[DFT (r2SCAN)] Be-doped 4H-SiC (P6₃mc, 1.56% of C sites substituted, 7.6×10²⁰ cm⁻³), periodic array of neutral dopants, site beside 4 Si (quasi-cubic), at the undoped r2SCAN lattice, site symmetry 3m (remark: not checked against measurements; another form is close in energy, and other methods may prefer it): mean stress-free linear lattice strain = 0.237 %, lattice strain Δc/c₀ at zero stress = 0.404 %, eigenstrain perpendicular to the c axis = 0.154 %, fractional lattice constant change divided by dopant number density = 3.14 Å^3, computed band gap change due to dopant-induced lattice strain alone = -0.012 eV